With r2SCAN+rVV10, we obtain for Bi4SnLa8Te3 [#166] a calculated energy gap including spin-orbit interaction of 0.00 eV.